First-principles data

EAM (force field) predicts that Co3Ni3Cu2 (#31) (2/2 SL) has an isotropic shear modulus μ (Hill approximation) of 68.43 GPa, a Hill Young's modulus EH of 179.8 GPa, a Voigt-Reuss-Hill Poisson ratio ν_VRH of 0.313, a longitudinal wave speed cL in a polycrystal of 5.333 km s⁻¹, a transverse elastic wave velocity in the polycrystal of 2.780 km s⁻¹ and a θD from elastic constants of 413.3 K.
PET-OMAD-S (machine-learned potential) predicts that Hf3Zr3CN (#143) (1/1 SL) has an isotropic shear modulus μ (Hill approximation) of 65.12 GPa, a Hill Young's modulus EH of 166.8 GPa, a frequency of the highest optical mode at Γ in the computed cell of 576.0 cm^-1, a Voigt-Reuss-Hill Poisson ratio ν_VRH of 0.281, a longitudinal wave speed cL in a polycrystal of 4.652 km s⁻¹ and a transverse elastic wave velocity in the polycrystal of 2.568 km s⁻¹.
MACE-MPA-0 (machine-learned potential) predicts that SrCoPdGa (P21/m) (2 + 2 superlattice) has an isotropic shear modulus μ (Hill approximation) of 19.50 GPa, a Hill Young's modulus EH of 50.36 GPa, a Voigt-Reuss-Hill Poisson ratio ν_VRH of 0.292, a longitudinal wave speed cL in a polycrystal of 3.278 km s⁻¹, a transverse elastic wave velocity in the polycrystal of 1.778 km s⁻¹ and a θD from elastic constants of 211.7 K.
SevenNet-l3i5 (machine-learned potential) predicts that Ni2AlSi2 (#164) has an isotropic shear modulus μ (Hill approximation) of 31.57 GPa, a Hill Young's modulus EH of 88.69 GPa, an elastic stiffness coefficient c11 of 208.3 GPa, an elastic stiffness coefficient c12 of 119.8 GPa, an elastic stiffness coefficient c13 of 126.7 GPa and an elastic stiffness coefficient c33 of 233.5 GPa.
MACE-MPA-0 (machine-learned potential) gives NbMoRu2Co2 (P-3m1) (2 + 2 superlattice) an isotropic shear modulus μ (Hill approximation) of 120.1 GPa, a Hill Young's modulus EH of 313.8 GPa, a Voigt-Reuss-Hill Poisson ratio ν_VRH of 0.306, a longitudinal wave speed cL in a polycrystal of 6.465 km s⁻¹, a transverse elastic wave velocity in the polycrystal of 3.419 km s⁻¹ and a θD from elastic constants of 475.5 K.
PBEsol predicts that Na2RhSbSe4 (P21/m) (2 + 2 superlattice) has an isotropic shear modulus μ (Hill approximation) of 21.68 GPa, a Hill Young's modulus EH of 55.70 GPa, a Voigt-Reuss-Hill Poisson ratio ν_VRH of 0.284, a longitudinal wave speed cL in a polycrystal of 3.683 km s⁻¹, a transverse elastic wave velocity in the polycrystal of 2.022 km s⁻¹ and a θD from elastic constants of 236.1 K.
PET-OMat-S (machine-learned potential) predicts that GdYRu2Pd2 (#44) (1/1 SL) has an isotropic shear modulus μ (Hill approximation) of 51.94 GPa, a Hill Young's modulus EH of 138.3 GPa, a frequency of the highest optical mode at Γ in the computed cell of 246.5 cm^-1, a Voigt-Reuss-Hill Poisson ratio ν_VRH of 0.332, a longitudinal wave speed cL in a polycrystal of 4.569 km s⁻¹ and a transverse elastic wave velocity in the polycrystal of 2.292 km s⁻¹.
SevenNet-0+D3(BJ) (machine-learned potential) gives Ag2SiTeSe2 (Cmc21) (remark: doubtful: it relaxed to a cell whose proportions differ from the given one's by over 8%) an isotropic shear modulus μ (Hill approximation) of 8.06 GPa, a Hill Young's modulus EH of 22.67 GPa, a frequency of the highest optical mode at Γ in the computed cell of 453.4 cm^-1, a Voigt-Reuss-Hill Poisson ratio ν_VRH of 0.407, a longitudinal wave speed cL in a polycrystal of 2.985 km s⁻¹ and a transverse elastic wave velocity in the polycrystal of 1.184 km s⁻¹.
SevenNet-l3i5 (machine-learned potential) gives CeSeBr (#129) an isotropic shear modulus μ (Hill approximation) of 24.56 GPa, a Hill Young's modulus EH of 64.02 GPa, an elastic stiffness coefficient c11 of 70.57 GPa, an elastic stiffness coefficient c12 of 41.86 GPa, an elastic stiffness coefficient c13 of 37.99 GPa and an elastic stiffness coefficient c33 of 122.2 GPa.
MACE-MPA-0 (machine-learned potential) predicts that Zr8MnNi (#12) (1/1 SL) has an isotropic shear modulus μ (Hill approximation) of 27.16 GPa, a Hill Young's modulus EH of 74.56 GPa, a Voigt-Reuss-Hill Poisson ratio ν_VRH of 0.372, a longitudinal wave speed cL in a polycrystal of 4.422 km s⁻¹, a transverse elastic wave velocity in the polycrystal of 1.994 km s⁻¹ and a θD from elastic constants of 244.6 K.
PET-OMat-S (machine-learned potential) predicts that Tl2Ag2SeS (P4mm) (1 + 1 superlattice) has an isotropic shear modulus μ (Hill approximation) of 5.06 GPa, a Hill Young's modulus EH of 14.17 GPa, a frequency of the highest optical mode at Γ in the computed cell of 185.2 cm^-1 and a Voigt-Reuss-Hill Poisson ratio ν_VRH of 0.400.
PBEsol predicts that ordered K0.5Na0.5CuTe0.5Se0.5 (#164) (2/2 SL) has an isotropic shear modulus μ (Hill approximation) of 21.14 GPa, a Hill Young's modulus EH of 53.39 GPa, an elastic stiffness coefficient c11 of 107.9 GPa, an elastic stiffness coefficient c12 of 47.39 GPa, an elastic stiffness coefficient c13 of 14.44 GPa and an elastic stiffness coefficient c33 of 35.41 GPa.
MEAM (force field) predicts that MnFeCo (#65) (1/1 SL) has an isotropic shear modulus μ (Hill approximation) of 59.87 GPa, a Hill Young's modulus EH of 161.9 GPa, a Voigt-Reuss-Hill Poisson ratio ν_VRH of 0.352, a longitudinal wave speed cL in a polycrystal of 5.701 km s⁻¹, a transverse elastic wave velocity in the polycrystal of 2.722 km s⁻¹ and a θD from elastic constants of 402.3 K.
MACE-MPA-0 (machine-learned potential) predicts that MoCr5AlGa (P-4m2) (2 + 2 superlattice) has an isotropic shear modulus μ (Hill approximation) of 104.5 GPa, a Hill Young's modulus EH of 263.2 GPa, an elastic stiffness coefficient c11 of 347.7 GPa, an elastic stiffness coefficient c12 of 84.73 GPa, an elastic stiffness coefficient c13 of 97.91 GPa and an elastic stiffness coefficient c33 of 382.8 GPa.
PET-MAD-S 1.6 (machine-learned potential) gives TiAlB4 (P6/mmm) (1 + 1 superlattice) an isotropic shear modulus μ (Hill approximation) of 111.2 GPa, a Hill Young's modulus EH of 280.9 GPa, an elastic stiffness coefficient c11 of 506.4 GPa, an elastic stiffness coefficient c12 of 43.43 GPa, an elastic stiffness coefficient c13 of 81.98 GPa and an elastic stiffness coefficient c33 of 361.3 GPa.
MACE-MPA-0 (machine-learned potential) predicts that SnPbBi2O4Cl2 (#38) has an isotropic shear modulus μ (Hill approximation) of 16.10 GPa, a Hill Young's modulus EH of 43.49 GPa, a frequency of the highest optical mode at Γ in the computed cell of 499.4 cm^-1, a Voigt-Reuss-Hill Poisson ratio ν_VRH of 0.351, a longitudinal wave speed cL in a polycrystal of 3.098 km s⁻¹ and a transverse elastic wave velocity in the polycrystal of 1.484 km s⁻¹.